Computed values

- bare W(110), benzenethiol adsorbed, 1.13 nm² cell: r2SCAN+rVV10 minimum S(molecule)–W(surface) distance 2.41 Å, minimum C(molecule)–W(surface) distance 2.18 Å, greatest lengthening of any carbon–carbon bond in the molecule upon adsorption 6 %, net charge of the adsorbed molecule by Bader charge analysis -1.49 e